Within MVS, MgCu₂Se₂ (R-3m, rhombohedral) is found to have a calculated direct band gap of 1.341 eV.

Within WC, BaAuO₂ (R-3m, rhombohedral) (remark: doubtful: it includes the strain energy of another functional's geometry) is found to have a formation energy from the elements of -1.42 eV/atom.

Within PBEsol, Cs₂TaI₆ (Fm-3m, cubic) (remark: without LO-TO splitting) is found to have a maximum zone-center phonon frequency (no LO-TO splitting) of 160 cm^-1.

A neutral Si vacancy (site 2 of 5) in Si5C7 (Pmm2) (48-atom cell, Si-rich) was studied in LDA (remark: doubtful: it includes the strain energy of another functional's geometry), where its formation energy E_f equals -0.42 eV.

KYTe₄ (P4/nbm, tetragonal) was studied in r²SCAN, where its volume equals 34.5 Å3/atom.

the ScFeCo₂Sb₂(010) surface (Pmn2₁, orthorhombic) (8.2 Å film) was studied in BEEF-vdW, where its calculated band-gap energy equals 0.00 eV.

ordered Hf₀.₅Zr₀.₅TiPd (I4/mmm, tetragonal) was studied in PET-OMat-S (machine-learned potential), where its G_VRH equals 48.13 GPa, its modulus of elasticity (Hill average) equals 128.4 GPa, its frequency of the highest optical mode at Γ in the computed cell equals 261.0 cm^-1, its mixing energy relative to ZrTiPd and HfTiPd in the P4/mmm structure equals 1.123 meV per atom, its VRH Poisson's ratio equals 0.334 and its v_L (polycrystal) equals 4.661 km s⁻¹.

Cd at the In position (Cd_In) in Ba₂AuInO₄ (P4/mmm, tetragonal) (1 in 4) was studied in r²SCAN, where its substitution energy equals 2.73 eV.

Within SevenNet-l3i5 (machine-learned potential), Te at the S position (Te_S) (site 1 of 4) in Li₂CoGeS₄ (Pc, monoclinic) (1 in 16) is found to have a substitution energy of 0.89 eV.

Within r²SCAN, K₃Ag₃SbAs (R3m, rhombohedral) is found to have a G_VRH of 10.85 GPa, a modulus of elasticity (Hill average) of 28.26 GPa, a mixing energy relative to K₃Ag₃Sb₂ and K₃Ag₃As₂ in the R-3m structure of 4.172 meV per atom, a VRH Poisson's ratio of 0.303, a v_L (polycrystal) of 2.918 km s⁻¹ and a v_t (polycrystal) of 1.552 km s⁻¹.

Within HSEsol, the (111) surface of Fe3As (Pm-3m) (4.1 Å film) is found to have a net magnetization of 2.32 Bohr magnetons per atom.

A neutral missing Nb atom (Va_Nb) (site 4 of 5) in Nb₁₄VPt (P4/mmm, tetragonal) (32-atom cell) was studied in v2-sregTM, where its DOS near E_F (about ±0.4 eV) equals 1.056 states/eV per atom.

Within r²SCAN, a neutral missing Mo atom (v_Mo) in Sc₂MoCr (P4mm, tetragonal) (32-atom cell, from the pure elements) is found to have a formation energy E_f of 2.77 eV.

Within HSE06, P substituting for O (site 1 of 2) in CdBi2PbO6 (R3) (1 in 24) is found to have a lattice parameter c of 15.53 Å, an average distance from the dopant site to its 4 nearest neighbors of 2.627 Å and a per-atom volume change ΔV/V_0 of 5.562 %.

Within HSE06, the ordered Ba₀.₅Ca₀.₅Au(110) surface (P4/mmm, tetragonal) (8.0 Å film) is found to have a workfunction of 2.54 eV.

A neutral B interstitial defect (Bᵢ) in YCu₁₁Zn (P-1, triclinic) (26-atom cell, from the pure elements) was studied in PBEsol, where its formation energy E_f equals 1.22 eV.